Simulation summary

Compound; Case; Method; Remark; Reaction barrier from the adsorbed state [eV]; ETS relative to the separated reactants [eV]
amorphous HfO₂ with 6.7×10¹⁴ OH/cm²; reaction Mo(PhEt)2 → Mo(PhEt)* + PhEt (Mo(PhEt)2 = bis(ethylbenzene)molybdenum), supercell area of 1.19 nm²; optB88-vdW//r²SCAN+rVV10; "r2SCAN+rVV10 missed its lab check on barriers; a lower path may exist; an approximate top, which may be no true saddle; crowded by its periodic images; its electronic state is in doubt; one patch of a glass that a learned potential made; the saddle covers only part of the step"; 2.08; 0.56